At the ωB97M-V//ωB97X-D3(BJ) level, gaseous AlMe(AsH3) (name: (arsine)(methyl)aluminium) (remark: not checked against measurements; more diffuse functions might bind the anion more; the ion is at best metastable) shows an adiabatic electron affinity of -0.08 eV and an anion vertical detachment energy of 0.18 eV.

According to r²SCAN, a C vacancy near the interface of SiO2 on 4H-SiC(11-20) (3.8 Å into the 4H-SiC from interface 1, at a site bonded to 4 Si) (remark: one site in one model; the same calculation in HSE06 missed its lab check) has an effective correlation energy U (charge +1) of 0.29 eV, an effective correlation energy U (charge 0) of 0.95 eV and an effective correlation energy U (charge -1) of 0.07 eV.